Computed values

1. WCo3, (100) surface slab, film thickness ca. 8 Å, {0001} surface in the underlying hexagonal setting, Cu substitution at the outermost Co positions: HISS density of states N(E) averaged over approximately E_F ± 0.2 eV 0.311 states/eV per atom
2. Ti5Si in #155: BEEF-vdW density of states N(E) averaged over approximately E_F ± 0.2 eV 0.961 states/eV per atom
3. Pt2Au in I4/mmm: optB88-vdW density of states N(E) averaged over approximately E_F ± 0.2 eV 1.282 states/eV per atom, Fermi-surface average of v_F 3.542 10⁵ m/s
4. Sc5HfZn6 in #65, (010) slab, t_film = 20.9 Å: WC density of states N(E) averaged over approximately E_F ± 0.2 eV 1.072 states/eV per atom
5. IrPtNi2Al4 in #107, (100) slab, t_film = 8.1 Å: HSE density of states N(E) averaged over approximately E_F ± 0.2 eV 0.299 states/eV per atom
6. Ti5WGe2Si2 in #65, (100) slab, t_film = 7.1 Å: GGA-PBEsol density of states N(E) averaged over approximately E_F ± 0.2 eV 0.987 states/eV per atom
7. Ni7In3 in C2/m, (010) surface, 5.7 Å film: r²SCAN density of states N(E) averaged over approximately E_F ± 0.2 eV 1.071 states/eV per atom
8. Ta2Mo3S5Se5 in #8, two-dimensional crystal, 2 layers thick: HSE06+D3(BJ) density of states N(E) averaged over approximately E_F ± 0.2 eV 0.285 states/eV per atom
9. MoB (molybdenum monoboride) in #141: r²SCAN density of states N(E) averaged over approximately E_F ± 0.2 eV 0.320 states/eV per atom
10. HfTaMn2 in #123, (110) slab, t_film = 8.7 Å: r²SCAN density of states N(E) averaged over approximately E_F ± 0.2 eV 0.702 states/eV per atom, spin polarization near E_F -60.18 %, maximum spin magnetic moment on a single atom 2.867 μ_B
11. CdSb2 in #164, (0001) slab, t_film = 21.9 Å: GGA-PBEsol density of states N(E) averaged over approximately E_F ± 0.2 eV 0.590 states/eV per atom
12. IrIn3 in #62, (110) slab, t_film = 11.1 Å: HSE density of states N(E) averaged over approximately E_F ± 0.2 eV 0.315 states/eV per atom
13. TiRhGe in #194, (10-10) slab, t_film = 11.2 Å: HSE density of states N(E) averaged over approximately E_F ± 0.2 eV 0.492 states/eV per atom
14. V4MoPt5 in #123, (101) slab, t_film = 10.6 Å: GGA-PBEsol density of states N(E) averaged over approximately E_F ± 0.2 eV 1.107 states/eV per atom, spin polarization near E_F 4.00 %, maximum spin magnetic moment on a single atom 0.885 μ_B
15. Sr2RhGa in R3m, (11-20) surface, 8.6 Å film: r2SCAN+D3(BJ) (remark: doubtful) density of states N(E) averaged over approximately E_F ± 0.2 eV 0.593 states/eV per atom
16. Ba2PdO3 in #71: GGA-PBEsol density of states N(E) averaged over approximately E_F ± 0.2 eV 0.156 states/eV per atom
17. RhAgTe4 in P2/m, (100) surface, 20.5 Å film: GGA-PBEsol density of states N(E) averaged over approximately E_F ± 0.2 eV 0.370 states/eV per atom
18. La2IrPd in #225: LDA density of states N(E) averaged over approximately E_F ± 0.2 eV 0.636 states/eV per atom, Fermi-surface average of v_F 5.330 10⁵ m/s
19. Mn5FeCo4 in #123: PBEsol+SOC density of states N(E) averaged over approximately E_F ± 0.2 eV 0.942 states/eV per atom, maximum spin magnetic moment on a single atom 2.787 μ_B, maximum absolute local orbital moment 0.045 μ_B
20. ZrCuAl in #189, (10-10) slab, t_film = 17.0 Å: HSE density of states N(E) averaged over approximately E_F ± 0.2 eV 0.514 states/eV per atom
21. Ni2AuIn4, (10-11) surface slab, thickness ≈ 7 Å, indices referred to the ordered cell, Sn substituted for the outermost In: GGA-PBEsol (remark: doubtful) density of states N(E) averaged over approximately E_F ± 0.2 eV 0.572 states/eV per atom
22. Ir4Pt5 in #139, (100) slab, t_film = 16.5 Å: r²SCAN density of states N(E) averaged over approximately E_F ± 0.2 eV 1.480 states/eV per atom
23. BaAuSn in #194, (11-20) slab, t_film = 7.0 Å: GGA-PBEsol (remark: doubtful) density of states N(E) averaged over approximately E_F ± 0.2 eV 1.113 states/eV per atom
24. Co4Pt2Cu in #166, (11-20) slab, t_film = 5.2 Å: GGA-PBEsol density of states N(E) averaged over approximately E_F ± 0.2 eV 1.146 states/eV per atom, spin polarization near E_F -61.68 %, maximum spin magnetic moment on a single atom 1.961 μ_B
25. L10 FeNi in #123, (110) slab, t_film = 8.7 Å: GGA-PBEsol density of states N(E) averaged over approximately E_F ± 0.2 eV 0.876 states/eV per atom, spin polarization near E_F -58.09 %, maximum spin magnetic moment on a single atom 2.906 μ_B
26. Ni2AuCu8, (001) surface slab, ca. 11 Å thick, in the ordered crystal's own setting: r²SCAN density of states N(E) averaged over approximately E_F ± 0.2 eV 0.442 states/eV per atom
27. Bi3AsSe2 in C2/c, (010) surface, 20.7 Å film: GGA-PBEsol density of states N(E) averaged over approximately E_F ± 0.2 eV 0.519 states/eV per atom
28. CrAl in #129, (100) slab, t_film = 11.9 Å: LDA density of states N(E) averaged over approximately E_F ± 0.2 eV 0.691 states/eV per atom
29. CaPt2In in #194: mBEEF density of states N(E) averaged over approximately E_F ± 0.2 eV 0.393 states/eV per atom
30. MoPt2Cu in #123, (110) slab, t_film = 7.8 Å: r2SCAN+SOC density of states N(E) averaged over approximately E_F ± 0.2 eV 0.761 states/eV per atom
31. Ti8In in #139, (100) slab, t_film = 13.3 Å: r²SCAN density of states N(E) averaged over approximately E_F ± 0.2 eV 1.362 states/eV per atom
32. CoNiCu3 in #160, (11-20) slab, t_film = 3.7 Å: HISS density of states N(E) averaged over approximately E_F ± 0.2 eV 0.229 states/eV per atom, spin polarization near E_F -5.39 %, maximum spin magnetic moment on a single atom 2.292 μ_B